DFT results

r²SCAN run on MnReO5 (I-4) finished: maximum local moment m_max = 3.12 Bohr magnetons, volume magnetization μ0M = 0.00 T, E(lowest non-FM order) − E(FM) = -100 meV per magnetic atom
r2SCAN+U run on CuMnVO4 (Cmcm) finished: G = 43 GPa, elastic modulus = 114 GPa
r2SCAN+rVV10 run on BaRh2Sb2 (C2/c), elements: metals (remark: another defect is cheaper) finished: formation energy of the most stable exchange antisite pair = 3.73 eV
r²SCAN run on (001)-oriented Y3Ni13Ru2 surface (Cmmm) finished: surface energy γ = 2.21 J/m²
a learned potential, on slabs that it relaxed and DFT didn't run on zeta-Nb2O5 finished: average surface energy of the equilibrium crystal shape from slabs relaxed with a machine-learned potential rather than DFT = 1.12 J/m², Wulff area fraction of the main facet family from slabs relaxed with a machine-learning potential but not with DFT = 26 %, equilibrium crystal shape (ECS) flatness (slabs relaxed by ML potential, not DFT) = 1.06, equilibrium crystal shape (ECS) elongation from MLFF-relaxed slabs without DFT relaxation = 1.32, sphericity Ψ of the Wulff construction from slabs optimized with a machine-learned interatomic potential and not with DFT = 0.93
r2SCAN+rVV10 run on MoN2 (P63/mmc), NM calculation finished: volume = 10.2 Å3/atom
HSE06 run on Ca4HfN4 (P-1) finished: computed Eg (direct) = 2.28 eV, computed E_gap with SO coupling = 2.15 eV
r2SCAN+rVV10 run on Cs2InGaTeS3 (C2/c) finished: volume = 33.0 Å3/atom
r2SCAN, against HSE06's band edges run on AgZn2GaTe4 (I-42m), hydrogen interstitial (H(i)) finished: donor transition level below the conduction band minimum = 0.73 eV, acceptor CTL w.r.t. VBM = 0.93 eV, depth of the deepest CTL from the closest band edge = 0.73 eV, ΔE_form(H_i, q = +1) at the VBM = 1.09 eV
r2SCAN+U, with faces that a learned potential relaxed and DFT didn't run on Ag3VO4 (P-43n) finished: E_form of a 5 nm particle from MLFF-relaxed slabs not re-relaxed in DFT = -1.114 eV/atom
r²SCAN run on Nb9O21(PO4) (C2), (110) slab, differently terminated (remark: may be polar) finished: surface energy γ = 0.99 J/m²
r²SCAN run on Li2HfO3 (C2/c) finished: bulk modulus B = 115 GPa
r2SCAN+rVV10 run on (010)-oriented Pb2Ta2O7 surface (Cmc21) finished: ionization potential (IP) = 6.79 eV
r²SCAN run on Ru3RhSi4 (Im-3m) finished: ΔEf = -0.59 eV/atom
r2SCAN+rVV10 run on CsSc12Zr8B4S18 (Pmm2) finished: computed band-gap energy = 0.00 eV
r2SCAN+rVV10 run on Ti6Sn4W3MoO32 (P1) finished: ΔEf = -2.60 eV/atom